First-principles data

La₂Pd₄Ge₃As (space group P4mm, #99), point defect Vac_{La}⁰ (next to 8 Ge and 8 Pd), 30-atom cell by v2-sregTM -> density of states within about 0.4 eV of the Fermi level 0.549 states/eV per atom
stannite Cu₂ZnGeTe₄, point defect Na_{Zn}, 1 in 4 by hybrid DFT (HSE06) -> calculated widest gap near the Fermi level 0.617 eV, calculated gap between filled and empty levels 0.000 eV
CuSbS₃ (space group C2/m, #12) by hybrid DFT (HSE06) -> density 3.507 g/cm³, mean distance to the nearest neighbour 2.347 Å, lattice constant a 11.42 Å, lattice constant b 6.696 Å, lattice constant c 8.517 Å, β of the conventional cell 125.0 °
LaCuCdAs2 (space group P3m1), neutral Cd-on-Cu antisite, 45-atom cell by hybrid DFT (HSE06) -> calculated widest gap near the Fermi level 0.506 eV, calculated gap between filled and empty levels 0.000 eV